DFT results

compound	symmetry	case	theory	remark	result	experiment
(110) B2 CoAl surface	Pm-3m	t_film = 12.0 Å	r2SCAN	-	work function 4.93 eV	-
WTiMo2Te8	P3m1	neutral Te vacancy (site 8 of 8), 36-atom cell, from the pure elements	rev-vdW-DF2	-	formation energy 2.51 eV	-
(11-20) HCdOCl surface	P63mc	t_film = 9.1 Å	LDA	-	ionization energy 7.23 eV	-
ZnSnSb2	I-42d	-	HSE06	-	theoretical smallest direct gap 0.503 eV	band gap 0.4 eV (chalcopyrite)
stannite Cu2ZnGeS4	-	neutral vacancy on the Zn sublattice, 32-atom simulation cell	BLYP+D3(BJ)	-	net spin moment of the cell 0.024 μB; largest spin moment on one atom 0.002 μB	-
BiSbTe3	-	neutral vacancy on the Te sublattice (next to 1 Bi and 2 Sb) in a sheet, 20-atom simulation cell	HSEsol	-	theoretical widest gap near the Fermi level 0.545 eV; theoretical gap between filled and empty levels 0.416 eV	-
AlGa5Se5S	-	two-dimensional crystal	PBEsol	-	theoretical band gap 2.25 eV	-
NaLiHg	P-6m2	In-on-Li substitution, site fraction 1/12	PBE	-	density of states within about 0.4 eV of the Fermi level 0.449 states/eV per atom	-
In3Ga2AlN6	P3m1	-	r2SCAN	doubtful: it includes the strain energy of another functional's geometry	formation energy -0.43 eV/atom	-
Mo2SeTe3	P3m1	neutral Te vacancy (site 2 of 3), 24-atom cell	mBJ	-	net spin moment of the cell 0.064 μB; largest spin moment on one atom 0.025 μB	-
C15 ZrFe2	-	neutral vacancy on the Fe sublattice, supercell size: 24 atoms, chemical potential limit: Zr-rich	PBEsol	-	formation energy 2.36 eV	-
(11-20) ordered AlP0.25As0.5Sb0.25 surface	P3m1	t_film = 4.1 Å	PBE0@PBE	-	electron affinity 3.12 eV	-